DFT results

Si: the Si(001) surface with 1 As, 1 Si and 2 H added, structure a8ff56
functional: r2SCAN
energy relative to the starting structure: -0.79 eV

GaN: GaN with 1 C, 1 Si and 2 H added, and 1 Ga removed, in charge state +2, structure 063faa
functional: PBEsol
energy relative to the starting structure: -3.97 eV

HfO2: polar orthorhombic HfO2 with 1 La, 1 O, 1 Y and 2 H added, and 2 Hf removed, in charge state −2, structure 22f29d
functional: PBEsol
energy relative to the starting structure: -0.51 eV